{"formula": "acid dissociation [AsO2(C2H3O2)(OH)]⁻ ⇌ [AsO3(C2H3O2)]²⁻ + H⁺ in aqueous solution", "case": "ligand, in any protonation state: acetate", "xc": "LC-ωPBE-D3(BJ)/SMD//B3LYP-D4 with no outer waters and a literature proton hydration energy", "remark": "the same calculation in ωB97M-V/SMD missed its lab check; the method's mean absolute error on like measurements is 4.1 log units", "pKa value at 25 °C": 13.5}
{"formula": "dissociation of [CeCl2(H2O)6]²⁺ into [CeCl2(OH)(H2O)4]⁺, H2O and H⁺ in water", "xc": "LC-ωPBE-D3(BJ)/SMD//B3LYP-D4 with no outer waters and a literature proton hydration energy", "remark": "the same calculation in ωB97M-V/SMD missed its lab check; the method's mean absolute error on like measurements is 4.1 log units", "pKa value at 25 °C": -7.0}
{"formula": "the aqueous equilibrium [Au(C2HO4)(H2O)] ⇌ [Au(C2O4)(H2O)]⁻ + H⁺", "case": "ligand, in any protonation state: oxalate", "xc": "PBE0-D3(BJ)/SMD//B3LYP-D4 with 12 explicit outer waters", "remark": "the same calculation in ωB97M-V/SMD missed its lab check; the method's mean absolute error on like measurements is 2.2 log units", "pKa value at 25 °C": -0.8}
{"formula": "the aqueous equilibrium [Ti(C6H4O2)2(H2O)2] ⇌ [Ti(C6H4O2)2(OH)(H2O)]⁻ + H⁺", "case": "ligand, in any protonation state: catecholate", "xc": "ωB97M-V/SMD//B3LYP-D4 with 12 explicit outer waters", "remark": "this method missed its lab check; the method's mean absolute error on like measurements is 1.6 log units", "pKa value at 25 °C": 1.8, "standard Gibbs free energy change for the reaction at 25 °C [kJ/mol]": 10.1}